{"compound": "InGeTe3", "space_group": "P-31m", "method": "r2SCAN+rVV10", "remark": "without LO-TO splitting", "highest Γ-point phonon frequency [cm^-1]": 286}
{"compound": "As1 O7 Sc3", "space_group": "#20", "method": "r2SCAN", "remark": "without LO-TO splitting", "highest Γ-point phonon frequency [cm^-1]": 872}
{"compound": "hexagonal Fe3Sn", "method": "r2SCAN", "remark": "without LO-TO splitting", "highest Γ-point phonon frequency [cm^-1]": 266}
{"compound": "Ba4Cu2Sc2O9", "space_group": "Fmmm", "method": "r2SCAN", "remark": "without LO-TO splitting", "highest Γ-point phonon frequency [cm^-1]": 729}
{"compound": "kyanite (Al2SiO5)", "method": "r2SCAN", "remark": "without LO-TO splitting", "highest Γ-point phonon frequency [cm^-1]": 1021}
{"compound": "In2AlN3", "space_group": "Cmc21", "method": "r2SCAN", "remark": "without LO-TO splitting", "highest Γ-point phonon frequency [cm^-1]": 696}
{"compound": "M-YbTaO4", "method": "r2SCAN", "remark": "without LO-TO splitting", "highest Γ-point phonon frequency [cm^-1]": 816}
{"compound": "intermetallic BaSrSn", "space_group": "#62", "method": "r2SCAN", "remark": "without LO-TO splitting", "highest Γ-point phonon frequency [cm^-1]": 126}
{"compound": "F1 Ho1 O3 Se1", "space_group": "#14", "method": "r2SCAN", "remark": "without LO-TO splitting", "highest Γ-point phonon frequency [cm^-1]": 841}
{"compound": "MnWF6", "space_group": "R-3", "method": "r2SCAN+U", "remark": "has imaginary modes; without LO-TO splitting", "highest Γ-point phonon frequency [cm^-1]": 636}
{"compound": "Bi2NiAlO6", "space_group": "R3", "method": "r2SCAN+U", "remark": "without LO-TO splitting", "highest Γ-point phonon frequency [cm^-1]": 644}
{"compound": "silver palladium rhodium oxide AgPdRhO4", "space_group": "#74", "method": "r2SCAN", "remark": "without LO-TO splitting", "highest Γ-point phonon frequency [cm^-1]": 607}
{"compound": "Cd1 Cl2 O2 Pb2", "space_group": "#12", "method": "r2SCAN+rVV10", "remark": "without LO-TO splitting", "highest Γ-point phonon frequency [cm^-1]": 478}
{"compound": "bismuth sulfide Bi2S3", "space_group": "#12", "method": "r2SCAN+rVV10", "remark": "without LO-TO splitting", "highest Γ-point phonon frequency [cm^-1]": 292}
{"compound": "BaCrV2O8", "space_group": "P-3m1", "method": "r2SCAN+U", "remark": "has imaginary modes; without LO-TO splitting", "highest Γ-point phonon frequency [cm^-1]": 965}
{"compound": "strontium aluminum antimonide Sr3AlSb3", "space_group": "#64", "method": "r2SCAN+rVV10", "remark": "without LO-TO splitting", "highest Γ-point phonon frequency [cm^-1]": 307}
{"compound": "Cs2NaC6N9", "space_group": "P63/m", "method": "r2SCAN", "remark": "without LO-TO splitting", "highest Γ-point phonon frequency [cm^-1]": 2313}
{"compound": "Bi1 In2 O8 Sb1", "space_group": "#65", "method": "r2SCAN", "remark": "without LO-TO splitting", "highest Γ-point phonon frequency [cm^-1]": 735}
{"compound": "Cs1 Ga1 H1 O10 P3", "space_group": "#5", "method": "r2SCAN", "remark": "has imaginary modes; without LO-TO splitting", "highest Γ-point phonon frequency [cm^-1]": 1347}
{"compound": "strontium silver oxide SrAg2O2", "space_group": "#141", "method": "r2SCAN", "remark": "without LO-TO splitting", "highest Γ-point phonon frequency [cm^-1]": 538}
{"compound": "calcium rhodium germanide CaRh2Ge2", "space_group": "#139", "method": "r2SCAN", "remark": "without LO-TO splitting", "highest Γ-point phonon frequency [cm^-1]": 266}
{"compound": "silver scandium aluminum oxide Ag2ScAlO4", "space_group": "#164", "method": "r2SCAN", "remark": "without LO-TO splitting", "highest Γ-point phonon frequency [cm^-1]": 730}
{"compound": "stenonite (Sr2Al(CO3)F5)", "method": "r2SCAN", "remark": "without LO-TO splitting", "highest Γ-point phonon frequency [cm^-1]": 1541}
{"compound": "intermetallic CeMgNi4", "space_group": "#216", "method": "r2SCAN", "remark": "without LO-TO splitting", "highest Γ-point phonon frequency [cm^-1]": 308}